Relaxed structures from a DFT study of an ordered alloy with Cd on 1 of 8 Ga sites in GaAs (F-43m); neutral Ga7CdAs8 cell of symmetry F-43m, in shear on (111) along [11-2]

They can include metastable forms, forms that only their symmetry keeps from distorting, and reference structures, such as a clean host or a free molecule. Many lattices were held, and may come from another functional.

The crystal with its guest (Ga7CdAs8), relaxed in r2SCAN with the lattice free:
{"group": "R3m", "cell": {"a": 8.087, "c": 19.809}, "sites": [["As", "3a", 0, 0, 0.3749], ["As", "3a", 0, 0, 0.8708], ["As", "9b", 0.0003, 0.5001, 0.875], ["As", "9b", 0.0112, 0.5056, 0.3764], ["Cd", "3a", 0, 0, 0], ["Ga", "3a", 0, 0, 0.5], ["Ga", "9b", 0.0017, 0.5008, 0.4996], ["Ga", "9b", 0.1675, 0.3351, 0.3338]]}

The crystal with its guest (Ga7CdAs8), relaxed in r2SCAN with its shear strain held at 1.4% and its other strains free:
{"group": "Cm", "cell": {"a": 13.942, "b": 8.103, "c": 8.135, "beta": 125.53}, "sites": [["As", "2a", 0.3711, 0.5, 0.6126], ["As", "2a", 0.3712, 0.5, 0.1301], ["As", "2a", 0.375, 0, 0.6253], ["As", "2a", 0.375, 0, 0.1251], ["As", "4b", 0.1253, 0.2498, 0.6255], ["As", "4b", 0.1292, 0.2584, 0.1295], ["Cd", "2a", 0.4994, 0.5, 0.9988], ["Ga", "2a", 0.0012, 0.5, 0.0011], ["Ga", "2a", 0.4984, 0.5, 0.4983], ["Ga", "2a", 0.4999, 0, 0.4999], ["Ga", "4b", 0.2499, 0.2512, 0.001], ["Ga", "4b", 0.2499, 0.2513, 0.4985]]}

The crystal with its guest (Ga7CdAs8), relaxed in r2SCAN with its shear strain held at 3.5% and its other strains free:
{"group": "Cm", "cell": {"a": 13.847, "b": 8.131, "c": 8.206, "beta": 125.95}, "sites": [["As", "2a", 0.3715, 0.5, 0.6127], ["As", "2a", 0.3717, 0.5, 0.1313], ["As", "2a", 0.3752, 0, 0.6256], ["As", "2a", 0.3753, 0, 0.1257], ["As", "4b", 0.1257, 0.2498, 0.626], ["As", "4b", 0.1291, 0.2584, 0.1298], ["Cd", "2a", 0.4985, 0.5, 0.9971], ["Ga", "2a", 0, 0.5, 0.4999], ["Ga", "2a", 0.0013, 0.5, 0.0009], ["Ga", "2a", 0.4981, 0.5, 0.4978], ["Ga", "4b", 0.2497, 0.2511, 0.498], ["Ga", "4b", 0.2497, 0.251, 0.0007]]}

The crystal with its guest (Ga7CdAs8), relaxed in r2SCAN with its shear strain held at 7% and its other strains free:
{"group": "Cm", "cell": {"a": 13.703, "b": 8.177, "c": 8.327, "beta": 126.78}, "sites": [["As", "2a", 0.3722, 0.5, 0.6124], ["As", "2a", 0.3726, 0.5, 0.1334], ["As", "2a", 0.3755, 0, 0.6258], ["As", "2a", 0.3756, 0, 0.1264], ["As", "4b", 0.1265, 0.25, 0.627], ["As", "4b", 0.1288, 0.2583, 0.1299], ["Cd", "2a", 0.4966, 0.5, 0.9946], ["Ga", "2a", 0.0011, 0.5, 0.0006], ["Ga", "2a", 0.4982, 0.5, 0.4977], ["Ga", "2a", 0.5, 0, 0.4996], ["Ga", "4b", 0.2494, 0.2507, 0.0004], ["Ga", "4b", 0.2494, 0.2509, 0.4974]]}

The crystal with its guest (Ga7CdAs8), relaxed in r2SCAN with its shear strain held at 10.5% and its other strains free:
{"group": "Cm", "cell": {"a": 13.572, "b": 8.227, "c": 8.447, "beta": 127.7}, "sites": [["As", "2a", 0.3728, 0.5, 0.6121], ["As", "2a", 0.3734, 0.5, 0.1351], ["As", "2a", 0.3758, 0, 0.626], ["As", "2a", 0.3759, 0, 0.1272], ["As", "4b", 0.1273, 0.2503, 0.628], ["As", "4b", 0.1284, 0.2582, 0.1296], ["Cd", "2a", 0.4948, 0.5, 0.9923], ["Ga", "2a", 0.001, 0.5, 0.0004], ["Ga", "2a", 0.4985, 0.5, 0.4978], ["Ga", "2a", 0.4998, 0, 0.4995], ["Ga", "4b", 0.2491, 0.2508, 0.4969], ["Ga", "4b", 0.2491, 0.2505, 0.0004]]}

The crystal with its guest (Ga7CdAs8), relaxed in r2SCAN with its shear strain held at 14% and its other strains free:
{"group": "Cm", "cell": {"a": 13.457, "b": 8.276, "c": 8.569, "beta": 128.71}, "sites": [["As", "2a", 0.3733, 0.5, 0.6118], ["As", "2a", 0.3741, 0.5, 0.1364], ["As", "2a", 0.3761, 0, 0.6263], ["As", "2a", 0.3765, 0, 0.1279], ["As", "4b", 0.128, 0.2504, 0.6287], ["As", "4b", 0.1284, 0.2581, 0.1295], ["Cd", "2a", 0.4933, 0.5, 0.9907], ["Ga", "2a", 0.001, 0.5, 0.0005], ["Ga", "2a", 0.4983, 0.5, 0.4977], ["Ga", "2a", 0.4996, 0, 0.4996], ["Ga", "4b", 0.2487, 0.2506, 0.4964], ["Ga", "4b", 0.2489, 0.2503, 0]]}

The crystal with its guest (Ga7CdAs8), relaxed in r2SCAN with its shear strain held at 17.5% and its other strains free:
{"group": "Cm", "cell": {"a": 13.356, "b": 8.325, "c": 8.691, "beta": 129.78}, "sites": [["As", "2a", 0.3738, 0.5, 0.6116], ["As", "2a", 0.3748, 0.5, 0.1378], ["As", "2a", 0.3765, 0, 0.6262], ["As", "2a", 0.3769, 0, 0.1286], ["As", "4b", 0.1281, 0.258, 0.1292], ["As", "4b", 0.1289, 0.2505, 0.6296], ["Cd", "2a", 0.4916, 0.5, 0.9891], ["Ga", "2a", 0.0007, 0.5, 0.0001], ["Ga", "2a", 0.4984, 0.5, 0.4978], ["Ga", "2a", 0.4996, 0, 0.4994], ["Ga", "4b", 0.2483, 0.2504, 0.4959], ["Ga", "4b", 0.2486, 0.2502, 0]]}

The crystal with its guest (Ga7CdAs8), relaxed in r2SCAN with its shear strain held at 21% and its other strains free:
{"group": "Cm", "cell": {"a": 13.272, "b": 8.372, "c": 8.815, "beta": 130.91}, "sites": [["As", "2a", 0.3743, 0.5, 0.6113], ["As", "2a", 0.3754, 0.5, 0.1387], ["As", "2a", 0.377, 0, 0.6266], ["As", "2a", 0.3775, 0, 0.1292], ["As", "4b", 0.128, 0.2578, 0.1289], ["As", "4b", 0.1298, 0.2505, 0.6304], ["Cd", "2a", 0.4899, 0.5, 0.9876], ["Ga", "2a", 0.0005, 0.5, 0], ["Ga", "2a", 0.4982, 0.5, 0.4977], ["Ga", "2a", 0.4994, 0, 0.4994], ["Ga", "4b", 0.2478, 0.2502, 0.4956], ["Ga", "4b", 0.2483, 0.25, 0.9998]]}

The crystal with its guest (Ga7CdAs8), relaxed in r2SCAN with its shear strain held at 24.5% and its other strains free:
{"group": "Cm", "cell": {"a": 13.199, "b": 8.419, "c": 8.938, "beta": 132.09}, "sites": [["As", "2a", 0.3747, 0.5, 0.6111], ["As", "2a", 0.3759, 0.5, 0.1396], ["As", "2a", 0.3778, 0, 0.627], ["As", "2a", 0.3781, 0, 0.1298], ["As", "4b", 0.1281, 0.2576, 0.1287], ["As", "4b", 0.1307, 0.2506, 0.6312], ["Cd", "2a", 0.4882, 0.5, 0.9863], ["Ga", "2a", 0.0004, 0.5, 0.0001], ["Ga", "2a", 0.498, 0.5, 0.4976], ["Ga", "2a", 0.4991, 0, 0.4992], ["Ga", "4b", 0.2474, 0.2499, 0.4953], ["Ga", "4b", 0.2478, 0.2499, 0.9994]]}

The crystal with its guest (Ga7CdAs8), relaxed in r2SCAN with its shear strain held at 28% and its other strains free:
{"group": "Cm", "cell": {"a": 13.135, "b": 8.462, "c": 9.063, "beta": 133.26}, "sites": [["As", "2a", 0.3753, 0.5, 0.6112], ["As", "2a", 0.376, 0.5, 0.1403], ["As", "2a", 0.3786, 0, 0.6275], ["As", "2a", 0.3788, 0, 0.1307], ["As", "4b", 0.1281, 0.2572, 0.1286], ["As", "4b", 0.1319, 0.2506, 0.6321], ["Cd", "2a", 0.4862, 0.5, 0.9851], ["Ga", "2a", 0.0003, 0.5, 0.0002], ["Ga", "2a", 0.4976, 0.5, 0.4973], ["Ga", "2a", 0.4989, 0, 0.499], ["Ga", "4b", 0.247, 0.2497, 0.4949], ["Ga", "4b", 0.2472, 0.2497, 0.9989]]}

The crystal with its guest (Ga7CdAs8), relaxed in r2SCAN with its shear strain held at 31.5% and its other strains free:
{"group": "Cm", "cell": {"a": 13.093, "b": 8.496, "c": 9.192, "beta": 134.47}, "sites": [["As", "2a", 0.3758, 0.5, 0.6111], ["As", "2a", 0.3759, 0.5, 0.1408], ["As", "2a", 0.38, 0, 0.6284], ["As", "2a", 0.38, 0, 0.1319], ["As", "4b", 0.1285, 0.2566, 0.1286], ["As", "4b", 0.1331, 0.2504, 0.6332], ["Cd", "2a", 0.4835, 0.5, 0.9833], ["Ga", "2a", 0.0006, 0.5, 0.0007], ["Ga", "2a", 0.4967, 0.5, 0.4968], ["Ga", "2a", 0.4987, 0, 0.4988], ["Ga", "4b", 0.2464, 0.2493, 0.4942], ["Ga", "4b", 0.2464, 0.2493, 0.9981]]}

The crystal with its guest (Ga7CdAs8), relaxed in r2SCAN with its shear strain held at 42% and its other strains free:
{"group": "Cm", "cell": {"a": 12.866, "b": 8.533, "c": 8.707, "beta": 131.8}, "sites": [["As", "2a", 0.2312, 0.5, 0.8511], ["As", "2a", 0.2453, 0, 0.8599], ["As", "2a", 0.253, 0.5, 0.3689], ["As", "2a", 0.2686, 0, 0.3904], ["As", "4b", 0.4991, 0.2514, 0.3569], ["As", "4b", 0.4996, 0.2459, 0.8712], ["Cd", "2a", 0.0022, 0, 0.0343], ["Ga", "2a", 0.0001, 0.5, 0.0021], ["Ga", "2a", 0.0004, 0.5, 0.5023], ["Ga", "2a", 0.4996, 0.5, 0.5027], ["Ga", "4b", 0.2463, 0.2485, 0.0032], ["Ga", "4b", 0.2548, 0.2513, 0.5127]]}

The crystal with its guest (Ga7CdAs8), relaxed in r2SCAN with its shear strain held at 45.5% and its other strains free:
{"group": "Cm", "cell": {"a": 12.818, "b": 8.506, "c": 8.521, "beta": 130.56}, "sites": [["As", "2a", 0.2288, 0.5, 0.8462], ["As", "2a", 0.2438, 0, 0.855], ["As", "2a", 0.2539, 0.5, 0.3674], ["As", "2a", 0.2705, 0, 0.3913], ["As", "4b", 0.4985, 0.2518, 0.3509], ["As", "4b", 0.4997, 0.248, 0.8718], ["Cd", "2a", 0.0028, 0, 0.0451], ["Ga", "2a", 0.0003, 0.5, 0.5012], ["Ga", "2a", 0.0004, 0.5, 0.0038], ["Ga", "2a", 0.4997, 0.5, 0.503], ["Ga", "4b", 0.245, 0.2481, 0.0037], ["Ga", "4b", 0.2568, 0.2519, 0.5172]]}

The crystal with its guest (Ga7CdAs8), relaxed in r2SCAN with its shear strain held at 35% and its other strains free:
{"group": "Cm", "cell": {"a": 13.029, "b": 8.515, "c": 9.128, "beta": 134.3}, "sites": [["As", "2a", 0.2341, 0.5, 0.8574], ["As", "2a", 0.2476, 0, 0.8661], ["As", "2a", 0.252, 0.5, 0.3705], ["As", "2a", 0.2658, 0, 0.3897], ["As", "4b", 0.4998, 0.2505, 0.3645], ["As", "4b", 0.4999, 0.2443, 0.8712], ["Cd", "2a", 0.0005, 0, 0.0213], ["Ga", "2a", 0, 0, 0.5015], ["Ga", "2a", 0.5, 0, 0.5036], ["Ga", "2a", 0.5, 0, 0.9994], ["Ga", "4b", 0.2478, 0.2491, 0.0023], ["Ga", "4b", 0.2525, 0.251, 0.5073]]}

The crystal with its guest (Ga7CdAs8), relaxed in r2SCAN with its shear strain held at 38.5% and its other strains free:
{"group": "Cm", "cell": {"a": 12.946, "b": 8.528, "c": 8.917, "beta": 133.06}, "sites": [["As", "2a", 0.2328, 0.5, 0.8546], ["As", "2a", 0.2468, 0, 0.8638], ["As", "2a", 0.2523, 0.5, 0.3694], ["As", "2a", 0.267, 0, 0.3902], ["As", "4b", 0.4996, 0.2509, 0.3613], ["As", "4b", 0.4996, 0.2449, 0.8709], ["Cd", "2a", 0.0014, 0, 0.0269], ["Ga", "2a", 0, 0.5, 0.0005], ["Ga", "2a", 0.0002, 0.5, 0.5032], ["Ga", "2a", 0.5, 0.5, 0.5025], ["Ga", "4b", 0.2473, 0.249, 0.003], ["Ga", "4b", 0.2533, 0.2512, 0.5093]]}

The crystal with its guest (Ga7CdAs8), relaxed in PBEsol with its shear strain held at 1.4% and its other strains free:
{"group": "Cm", "cell": {"a": 13.911, "b": 8.085, "c": 8.116, "beta": 125.53}, "sites": [["As", "2a", 0.3715, 0.5, 0.6137], ["As", "2a", 0.3716, 0.5, 0.1296], ["As", "2a", 0.375, 0, 0.6254], ["As", "2a", 0.3751, 0, 0.1251], ["As", "4b", 0.1253, 0.2498, 0.6255], ["As", "4b", 0.1288, 0.2576, 0.1291], ["Cd", "2a", 0.4994, 0.5, 0.9988], ["Ga", "2a", 0.0013, 0.5, 0.0012], ["Ga", "2a", 0.4984, 0.5, 0.4983], ["Ga", "2a", 0.5, 0, 0.4999], ["Ga", "4b", 0.2499, 0.2512, 0.4985], ["Ga", "4b", 0.2499, 0.2512, 0.0009]]}

The crystal with its guest (Ga7CdAs8), relaxed in PBEsol with its shear strain held at 3.5% and its other strains free:
{"group": "Cm", "cell": {"a": 13.817, "b": 8.112, "c": 8.188, "beta": 125.96}, "sites": [["As", "2a", 0.3718, 0.5, 0.6137], ["As", "2a", 0.3721, 0.5, 0.1308], ["As", "2a", 0.3752, 0, 0.6258], ["As", "2a", 0.3753, 0, 0.1257], ["As", "4b", 0.1257, 0.2498, 0.626], ["As", "4b", 0.1288, 0.2576, 0.1295], ["Cd", "2a", 0.4985, 0.5, 0.9971], ["Ga", "2a", 0.0013, 0.5, 0.001], ["Ga", "2a", 0.4981, 0.5, 0.4978], ["Ga", "2a", 0.4999, 0, 0.4998], ["Ga", "4b", 0.2497, 0.2511, 0.4981], ["Ga", "4b", 0.2497, 0.251, 0.0006]]}

The crystal with its guest (Ga7CdAs8), relaxed in PBEsol with its shear strain held at 7% and its other strains free:
{"group": "Cm", "cell": {"a": 13.674, "b": 8.158, "c": 8.308, "beta": 126.8}, "sites": [["As", "2a", 0.3724, 0.5, 0.6134], ["As", "2a", 0.3731, 0.5, 0.1327], ["As", "2a", 0.3755, 0, 0.6261], ["As", "2a", 0.3757, 0, 0.1266], ["As", "4b", 0.1264, 0.25, 0.627], ["As", "4b", 0.1286, 0.2575, 0.1296], ["Cd", "2a", 0.4968, 0.5, 0.9945], ["Ga", "2a", 0.0011, 0.5, 0.0008], ["Ga", "2a", 0.4981, 0.5, 0.4976], ["Ga", "2a", 0.4997, 0, 0.4997], ["Ga", "4b", 0.2493, 0.2509, 0.4975], ["Ga", "4b", 0.2494, 0.2507, 0.0002]]}

The crystal with its guest (Ga7CdAs8), relaxed in PBEsol with its shear strain held at 10.5% and its other strains free:
{"group": "Cm", "cell": {"a": 13.54, "b": 8.21, "c": 8.427, "beta": 127.71}, "sites": [["As", "2a", 0.3729, 0.5, 0.6131], ["As", "2a", 0.3738, 0.5, 0.1345], ["As", "2a", 0.3758, 0, 0.6264], ["As", "2a", 0.3761, 0, 0.1272], ["As", "4b", 0.1272, 0.2502, 0.6279], ["As", "4b", 0.1283, 0.2573, 0.1295], ["Cd", "2a", 0.4951, 0.5, 0.9924], ["Ga", "2a", 0.0011, 0.5, 0.0005], ["Ga", "2a", 0.4983, 0.5, 0.4977], ["Ga", "2a", 0.4996, 0, 0.4995], ["Ga", "4b", 0.2489, 0.2507, 0.4969], ["Ga", "4b", 0.2492, 0.2505, 0.0001]]}

The crystal with its guest (Ga7CdAs8), relaxed in PBEsol with its shear strain held at 14% and its other strains free:
{"group": "Cm", "cell": {"a": 13.424, "b": 8.261, "c": 8.547, "beta": 128.72}, "sites": [["As", "2a", 0.3734, 0.5, 0.6128], ["As", "2a", 0.3744, 0.5, 0.1356], ["As", "2a", 0.3763, 0, 0.6267], ["As", "2a", 0.3766, 0, 0.128], ["As", "4b", 0.1279, 0.2503, 0.6287], ["As", "4b", 0.1283, 0.2573, 0.1294], ["Cd", "2a", 0.4935, 0.5, 0.9908], ["Ga", "2a", 0.001, 0.5, 0.0004], ["Ga", "2a", 0.4981, 0.5, 0.4974], ["Ga", "2a", 0.4995, 0, 0.4993], ["Ga", "4b", 0.2486, 0.2504, 0.4966], ["Ga", "4b", 0.2489, 0.2503, 0.9998]]}

The crystal with its guest (Ga7CdAs8), relaxed in PBEsol with its shear strain held at 17.5% and its other strains free:
{"group": "Cm", "cell": {"a": 13.319, "b": 8.312, "c": 8.666, "beta": 129.8}, "sites": [["As", "2a", 0.3739, 0.5, 0.6127], ["As", "2a", 0.375, 0.5, 0.1366], ["As", "2a", 0.3768, 0, 0.627], ["As", "2a", 0.3772, 0, 0.1286], ["As", "4b", 0.1282, 0.2571, 0.1294], ["As", "4b", 0.1286, 0.2503, 0.6295], ["Cd", "2a", 0.492, 0.5, 0.9893], ["Ga", "2a", 0.0009, 0.5, 0.0003], ["Ga", "2a", 0.4979, 0.5, 0.4971], ["Ga", "2a", 0.4993, 0, 0.4992], ["Ga", "4b", 0.2481, 0.2502, 0.4962], ["Ga", "4b", 0.2485, 0.2501, 0.9995]]}

The crystal with its guest (Ga7CdAs8), relaxed in PBEsol with its shear strain held at 21% and its other strains free:
{"group": "Cm", "cell": {"a": 13.227, "b": 8.36, "c": 8.786, "beta": 130.93}, "sites": [["As", "2a", 0.3743, 0.5, 0.6125], ["As", "2a", 0.3755, 0.5, 0.1373], ["As", "2a", 0.3774, 0, 0.6274], ["As", "2a", 0.3779, 0, 0.1293], ["As", "4b", 0.1284, 0.257, 0.1293], ["As", "4b", 0.1294, 0.2502, 0.6301], ["Cd", "2a", 0.4905, 0.5, 0.9881], ["Ga", "2a", 0.0008, 0.5, 0.0003], ["Ga", "2a", 0.4975, 0.5, 0.4968], ["Ga", "2a", 0.4992, 0, 0.4992], ["Ga", "4b", 0.2476, 0.2499, 0.4959], ["Ga", "4b", 0.2481, 0.2499, 0.9992]]}

The crystal with its guest (Ga7CdAs8), relaxed in PBEsol with its shear strain held at 24.5% and its other strains free:
{"group": "Cm", "cell": {"a": 13.145, "b": 8.412, "c": 8.904, "beta": 132.1}, "sites": [["As", "2a", 0.3745, 0.5, 0.6121], ["As", "2a", 0.3757, 0.5, 0.1382], ["As", "2a", 0.3783, 0, 0.6279], ["As", "2a", 0.3787, 0, 0.1302], ["As", "4b", 0.1285, 0.2568, 0.1291], ["As", "4b", 0.1303, 0.2502, 0.6309], ["Cd", "2a", 0.4888, 0.5, 0.9869], ["Ga", "2a", 0.0007, 0.5, 0.0005], ["Ga", "2a", 0.4972, 0.5, 0.4968], ["Ga", "2a", 0.4991, 0, 0.499], ["Ga", "4b", 0.2471, 0.2496, 0.4954], ["Ga", "4b", 0.2476, 0.2496, 0.9987]]}

The crystal with its guest (Ga7CdAs8), relaxed in PBEsol with its shear strain held at 28% and its other strains free:
{"group": "Cm", "cell": {"a": 13.08, "b": 8.454, "c": 9.027, "beta": 133.28}, "sites": [["As", "2a", 0.3745, 0.5, 0.6117], ["As", "2a", 0.3754, 0.5, 0.1383], ["As", "2a", 0.3797, 0, 0.6292], ["As", "2a", 0.3802, 0, 0.1314], ["As", "4b", 0.1291, 0.2562, 0.1294], ["As", "4b", 0.1312, 0.2499, 0.6317], ["Cd", "2a", 0.4865, 0.5, 0.9853], ["Ga", "2a", 0.0013, 0.5, 0.001], ["Ga", "2a", 0.4961, 0.5, 0.4958], ["Ga", "2a", 0.4989, 0, 0.4989], ["Ga", "4b", 0.2465, 0.249, 0.495], ["Ga", "4b", 0.2469, 0.249, 0.9981]]}

The crystal with its guest (Ga7CdAs8), relaxed in PBEsol with its shear strain held at 35% and its other strains free:
{"group": "Cm", "cell": {"a": 12.944, "b": 8.513, "c": 9.061, "beta": 134.26}, "sites": [["As", "2a", 0.2353, 0.5, 0.8596], ["As", "2a", 0.2485, 0, 0.8652], ["As", "2a", 0.2511, 0.5, 0.3676], ["As", "2a", 0.2646, 0, 0.3894], ["As", "4b", 0.4998, 0.2449, 0.8694], ["As", "4b", 0.4998, 0.25, 0.3648], ["Cd", "2a", 0.0005, 0, 0.0211], ["Ga", "2a", 0.0001, 0.5, 0.5044], ["Ga", "2a", 0.0001, 0, 0.5026], ["Ga", "2a", 0.5, 0, 0.9995], ["Ga", "4b", 0.2486, 0.248, 0.004], ["Ga", "4b", 0.2516, 0.2521, 0.5069]]}

The crystal with its guest (Ga7CdAs8), relaxed in PBEsol with its shear strain held at 31.5% and its other strains free:
{"group": "Cm", "cell": {"a": 13.03, "b": 8.484, "c": 9.151, "beta": 134.5}, "sites": [["As", "2a", 0.375, 0.5, 0.1388], ["As", "2a", 0.3753, 0.5, 0.6117], ["As", "2a", 0.381, 0, 0.6301], ["As", "2a", 0.3821, 0, 0.1332], ["As", "4b", 0.1295, 0.2555, 0.1296], ["As", "4b", 0.133, 0.2499, 0.6331], ["Cd", "2a", 0.4832, 0.5, 0.9831], ["Ga", "2a", 0.001, 0.5, 0.0006], ["Ga", "2a", 0.4958, 0.5, 0.4957], ["Ga", "2a", 0.4984, 0, 0.4987], ["Ga", "4b", 0.2456, 0.2487, 0.4941], ["Ga", "4b", 0.2459, 0.2482, 0.9972]]}

The crystal with its guest (Ga7CdAs8), relaxed in RPBE with its shear strain held at 1.4% and its other strains free:
{"group": "Cm", "cell": {"a": 14.283, "b": 8.3, "c": 8.334, "beta": 125.53}, "sites": [["As", "2a", 0.3713, 0.5, 0.6131], ["As", "2a", 0.3714, 0.5, 0.1299], ["As", "2a", 0.375, 0, 0.6253], ["As", "2a", 0.375, 0, 0.1251], ["As", "4b", 0.1253, 0.2498, 0.6254], ["As", "4b", 0.129, 0.2581, 0.1293], ["Cd", "2a", 0.4994, 0.5, 0.9989], ["Ga", "2a", 0.0016, 0.5, 0.0015], ["Ga", "2a", 0.4981, 0.5, 0.4979], ["Ga", "2a", 0.5, 0, 0.5], ["Ga", "4b", 0.2499, 0.2515, 0.0013], ["Ga", "4b", 0.2499, 0.2516, 0.4981]]}

The crystal with its guest (Ga7CdAs8), relaxed in RPBE with its shear strain held at 3.5% and its other strains free:
{"group": "Cm", "cell": {"a": 14.188, "b": 8.324, "c": 8.409, "beta": 125.95}, "sites": [["As", "2a", 0.3717, 0.5, 0.6132], ["As", "2a", 0.372, 0.5, 0.1312], ["As", "2a", 0.3752, 0, 0.6256], ["As", "2a", 0.3753, 0, 0.1257], ["As", "4b", 0.1256, 0.2498, 0.6259], ["As", "4b", 0.1291, 0.2582, 0.1297], ["Cd", "2a", 0.4985, 0.5, 0.9971], ["Ga", "2a", 0.0016, 0.5, 0.0014], ["Ga", "2a", 0.4976, 0.5, 0.4973], ["Ga", "2a", 0.5, 0, 0.4999], ["Ga", "4b", 0.2497, 0.2513, 0.0008], ["Ga", "4b", 0.2497, 0.2515, 0.4978]]}

The crystal with its guest (Ga7CdAs8), relaxed in RPBE with its shear strain held at 7% and its other strains free:
{"group": "Cm", "cell": {"a": 14.039, "b": 8.372, "c": 8.532, "beta": 126.76}, "sites": [["As", "2a", 0.3722, 0.5, 0.613], ["As", "2a", 0.3727, 0.5, 0.1329], ["As", "2a", 0.3755, 0, 0.626], ["As", "2a", 0.3757, 0, 0.1265], ["As", "4b", 0.1262, 0.2499, 0.6267], ["As", "4b", 0.1288, 0.2581, 0.1298], ["Cd", "2a", 0.4969, 0.5, 0.9947], ["Ga", "2a", 0.0018, 0.5, 0.0014], ["Ga", "2a", 0.4974, 0.5, 0.497], ["Ga", "2a", 0.4999, 0, 0.5], ["Ga", "4b", 0.2494, 0.2511, 0.4973], ["Ga", "4b", 0.2495, 0.2508, 0.0005]]}

The crystal with its guest (Ga7CdAs8), relaxed in RPBE with its shear strain held at 10.5% and its other strains free:
{"group": "Cm", "cell": {"a": 13.906, "b": 8.421, "c": 8.656, "beta": 127.67}, "sites": [["As", "2a", 0.3727, 0.5, 0.6127], ["As", "2a", 0.3734, 0.5, 0.1347], ["As", "2a", 0.3758, 0, 0.6262], ["As", "2a", 0.3761, 0, 0.1272], ["As", "4b", 0.1269, 0.2501, 0.6275], ["As", "4b", 0.1286, 0.258, 0.1297], ["Cd", "2a", 0.4953, 0.5, 0.9928], ["Ga", "2a", 0.0018, 0.5, 0.0013], ["Ga", "2a", 0.4975, 0.5, 0.4971], ["Ga", "2a", 0.4997, 0, 0.4997], ["Ga", "4b", 0.2491, 0.2508, 0.4969], ["Ga", "4b", 0.2492, 0.2505, 0.0002]]}

The crystal with its guest (Ga7CdAs8), relaxed in RPBE with its shear strain held at 14% and its other strains free:
{"group": "Cm", "cell": {"a": 13.789, "b": 8.469, "c": 8.782, "beta": 128.66}, "sites": [["As", "2a", 0.3734, 0.5, 0.6125], ["As", "2a", 0.3741, 0.5, 0.136], ["As", "2a", 0.3761, 0, 0.6264], ["As", "2a", 0.3765, 0, 0.1279], ["As", "4b", 0.1276, 0.2502, 0.6282], ["As", "4b", 0.1284, 0.258, 0.1296], ["Cd", "2a", 0.4938, 0.5, 0.9911], ["Ga", "2a", 0.0016, 0.5, 0.0011], ["Ga", "2a", 0.4975, 0.5, 0.497], ["Ga", "2a", 0.4996, 0, 0.4996], ["Ga", "4b", 0.2488, 0.2507, 0.4965], ["Ga", "4b", 0.2489, 0.2503, 0]]}

The crystal with its guest (Ga7CdAs8), relaxed in RPBE with its shear strain held at 17.5% and its other strains free:
{"group": "Cm", "cell": {"a": 13.69, "b": 8.518, "c": 8.911, "beta": 129.73}, "sites": [["As", "2a", 0.3739, 0.5, 0.6123], ["As", "2a", 0.3748, 0.5, 0.1372], ["As", "2a", 0.3765, 0, 0.6265], ["As", "2a", 0.3769, 0, 0.1285], ["As", "4b", 0.1282, 0.258, 0.1293], ["As", "4b", 0.1284, 0.2503, 0.629], ["Cd", "2a", 0.4925, 0.5, 0.9898], ["Ga", "2a", 0.0012, 0.5, 0.0008], ["Ga", "2a", 0.4975, 0.5, 0.4968], ["Ga", "2a", 0.4995, 0, 0.4996], ["Ga", "4b", 0.2484, 0.2505, 0.4962], ["Ga", "4b", 0.2486, 0.2502, 0.9998]]}

The crystal with its guest (Ga7CdAs8), relaxed in RPBE with its shear strain held at 21% and its other strains free:
{"group": "Cm", "cell": {"a": 13.604, "b": 8.565, "c": 9.038, "beta": 130.86}, "sites": [["As", "2a", 0.3744, 0.5, 0.6119], ["As", "2a", 0.3753, 0.5, 0.1381], ["As", "2a", 0.3771, 0, 0.6267], ["As", "2a", 0.3774, 0, 0.1291], ["As", "4b", 0.1281, 0.2578, 0.1291], ["As", "4b", 0.1292, 0.2503, 0.6298], ["Cd", "2a", 0.4909, 0.5, 0.9885], ["Ga", "2a", 0.001, 0.5, 0.0007], ["Ga", "2a", 0.4973, 0.5, 0.4967], ["Ga", "2a", 0.4994, 0, 0.4995], ["Ga", "4b", 0.248, 0.2503, 0.4959], ["Ga", "4b", 0.2483, 0.2501, 0.9996]]}

The crystal with its guest (Ga7CdAs8), relaxed in RPBE with its shear strain held at 24.5% and its other strains free:
{"group": "Cm", "cell": {"a": 13.53, "b": 8.609, "c": 9.166, "beta": 132.03}, "sites": [["As", "2a", 0.3748, 0.5, 0.6116], ["As", "2a", 0.3755, 0.5, 0.1389], ["As", "2a", 0.3779, 0, 0.6271], ["As", "2a", 0.3781, 0, 0.1299], ["As", "4b", 0.1281, 0.2575, 0.1289], ["As", "4b", 0.1302, 0.2503, 0.6306], ["Cd", "2a", 0.4891, 0.5, 0.9872], ["Ga", "2a", 0.0011, 0.5, 0.0009], ["Ga", "2a", 0.497, 0.5, 0.4965], ["Ga", "2a", 0.4993, 0, 0.4993], ["Ga", "4b", 0.2476, 0.25, 0.4956], ["Ga", "4b", 0.2478, 0.2499, 0.9992]]}

The crystal with its guest (Ga7CdAs8), relaxed in RPBE with its shear strain held at 28% and its other strains free:
{"group": "Cm", "cell": {"a": 13.477, "b": 8.65, "c": 9.299, "beta": 133.22}, "sites": [["As", "2a", 0.375, 0.5, 0.6114], ["As", "2a", 0.3755, 0.5, 0.1394], ["As", "2a", 0.3791, 0, 0.628], ["As", "2a", 0.3792, 0, 0.1309], ["As", "4b", 0.1284, 0.257, 0.1289], ["As", "4b", 0.1311, 0.2501, 0.6314], ["Cd", "2a", 0.487, 0.5, 0.9857], ["Ga", "2a", 0.0015, 0.5, 0.0015], ["Ga", "2a", 0.4962, 0.5, 0.4959], ["Ga", "2a", 0.4992, 0, 0.4991], ["Ga", "4b", 0.2471, 0.2496, 0.4952], ["Ga", "4b", 0.2471, 0.2495, 0.9985]]}

The crystal with its guest (Ga7CdAs8), relaxed in RPBE with its shear strain held at 31.5% and its other strains free:
{"group": "Cm", "cell": {"a": 13.438, "b": 8.68, "c": 9.432, "beta": 134.45}, "sites": [["As", "2a", 0.3753, 0.5, 0.1398], ["As", "2a", 0.3754, 0.5, 0.6111], ["As", "2a", 0.3805, 0, 0.1321], ["As", "2a", 0.3808, 0, 0.6294], ["As", "4b", 0.1291, 0.2564, 0.1292], ["As", "4b", 0.1322, 0.25, 0.6323], ["Cd", "2a", 0.4845, 0.5, 0.9842], ["Ga", "2a", 0.0019, 0.5, 0.0021], ["Ga", "2a", 0.4951, 0.5, 0.495], ["Ga", "2a", 0.4989, 0, 0.4987], ["Ga", "4b", 0.2461, 0.2491, 0.9975], ["Ga", "4b", 0.2464, 0.2491, 0.4947]]}
